When NiAs-type ZrTe in P63/mmc is calculated with DFT (r2SCAN), the density of states within about 0.2 eV of the Fermi level is 0.402 states/eV per atom.
When cubic perovskite NdAlO3 in Pm-3m is calculated with DFT (PBE), the density of states within about 0.2 eV of the Fermi level is 1.377 states/eV per atom, the spin polarisation near the Fermi level is 100 % and the largest spin moment on one atom is 2.858 μB.
We ran rev-vdW-DF2 on Pt2SSe3 in #156 (remark: doubtful) and found that its density of states within about 0.2 eV of the Fermi level is 0.195 states/eV per atom.
When InBi in P4/nmm (-1.2% uniaxial strain along [001]) is calculated with PBE+D3(BJ) (remark: doubtful), the density of states within about 0.2 eV of the Fermi level is 0.319 states/eV per atom.
We ran r²SCAN+rVV10 on TiNbCN in #160 and found that its density of states within about 0.2 eV of the Fermi level is 0.328 states/eV per atom and its mean Fermi velocity is 6.601 10⁵ m/s.
When NiAs-type PtPb (with the lattice vectors of PtSn) is calculated with SCAN, the density of states within about 0.2 eV of the Fermi level is 0.420 states/eV per atom and the mean Fermi velocity is 8.965 10⁵ m/s.
We ran DFT (PBE) on ZrWTaC3 in #156 and found that its density of states within about 0.2 eV of the Fermi level is 0.343 states/eV per atom.
When In2AlNSb2 in #119 (-3% biaxial (001) strain at constant perpendicular cell length) is calculated with DFT (PBEsol), the density of states within about 0.2 eV of the Fermi level is 0.337 states/eV per atom, the energy relative to the unstrained cell is 21.04 meV/atom and the mean in-plane stress, positive in tension is -4.596 GPa.
We ran TPSS on rock-salt vanadium mononitride in #225 and found that its density of states within about 0.2 eV of the Fermi level is 0.808 states/eV per atom and its mean Fermi velocity is 4.377 10⁵ m/s.
We ran WC on CaHgI3 in #161 and found that its density of states within about 0.2 eV of the Fermi level is 0.470 states/eV per atom.
When La2RuAlO6 in P4/mmm (at 8 GPa) is calculated with DFT (PBEsol), the density of states within about 0.2 eV of the Fermi level is 0.342 states/eV per atom.
We ran DFT (r2SCAN) on SnSTe in #160 and found that its density of states within about 0.2 eV of the Fermi level is 0.644 states/eV per atom and its mean Fermi velocity is 5.699 10⁵ m/s.